Calculations on a germanium dopant on a phosphorus site (GeP) (next to 2 Cd and 2 Ta) in orthorhombic TaGaCd2P4 (space group Pmm2, #25) (1 in 16) with r2SCAN+rVV10 yield a substitution energy of 1.9 eV.
Calculations on a germanium dopant on a phosphorus site (GeP) in orthorhombic Li2PNO2 (space group Cmc2_1, #36) (1 in 6) with GGA-PBE (remark: doubtful: it includes the strain energy of another functional's geometry) yield a substitution energy of 4.5 eV.
With SevenNet-l3i5+D3(BJ) (machine-learned potential), we obtain for Bi substituting for Se in Mo2SeTe3 (space group P3m1) (1 in 4) a substitution energy of 1.6 eV.
Calculations on Zn substituting for Ga (site 2 of 6) in Ga6As5Bi (space group Cm) (1 in 18) with vdW-DF (remark: doubtful: it includes the strain energy of another functional's geometry) yield a substitution energy of 0.1 eV.
Calculations on an arsenic dopant on a sulfur site (AsS) in rhombohedral silver sulfobromide (space group R3, #146) (1 in 7) with PET-OMat-S (machine-learned potential) yield a substitution energy of 1.1 eV.
Calculations on an aluminum dopant on a zinc site (AlZn) (site 3 of 4) in trigonal Zn2MgO3 (space group P3m1, #156) (1 in 12) with DFT-LDA (remark: doubtful: it includes the strain energy of another functional's geometry) yield a substitution energy of -2.4 eV.
With PBE+D3(BJ), we obtain for Br substituting for Se (site 2 of 6) in MgZnSe2 (space group P3m1) (1 in 18) (remark: doubtful: it includes the strain energy of another functional's geometry) a substitution energy of 1.2 eV.
With PET-OMat-S (machine-learned potential), we obtain for a lanthanum dopant on a strontium site (LaSr) in cubic Nb2SrBaO6 (space group Fm-3m, #225) (1 in 4) a substitution energy of 0.3 eV.
Calculations on a nitrogen dopant on a carbon site (NC) (site 6 of 6) in trigonal TiSiC2 (space group P3m1, #156) (1 in 24) with DFT-LDA (remark: doubtful: it includes the strain energy of another functional's geometry) yield a substitution energy of -3.1 eV.
Calculations on substitutional aluminum (AlGe) (site 1 of 2) in 4H-germanium (space group P6_3/mmc, #194) (1 in 32) with PET-OMAD-S (machine-learned potential) yield a substitution energy of 0.2 eV.
Calculations on Al substituting for Ga (next to 2 As and 2 P) in Ga4P3As (space group P-4m2) (1 in 16) with PET-OMAD-S (machine-learned potential) yield a substitution energy of -0.3 eV.
Calculations on Al substituting for Pb in alpha-PbO (space group P4/nmm) (1 in 16) with rev-vdW-DF2 yield a substitution energy of -1.9 eV.
With PBE+D3(BJ), we obtain for a bromine dopant on a selenium site (BrSe) (site 1 of 4) in monoclinic Mo4Se4TeS3 (space group Cm, #8) (1 in 8) a substitution energy of 1.0 eV.
Calculations on a gallium dopant on a zinc site (GaZn) in tetragonal sodium zinc antimonide (space group P4/nmm, #129) (1 in 8) with r²SCAN yield a substitution energy of 0.3 eV.
Calculations on a bromine dopant on a sulfur site (BrS) (next to 2 Si) in tetragonal SnSiS4 (space group P-4m2, #115) (1 in 16) with rVV10 (remark: doubtful) yield a substitution energy of 0.7 eV.
With MACE-MPA-0+D3(BJ) (machine-learned potential), we obtain for an aluminum dopant on a germanium site (AlGe) in rhombohedral Ge3Si3N8 (space group R3, #146) (1 in 6) a substitution energy of -1.9 eV.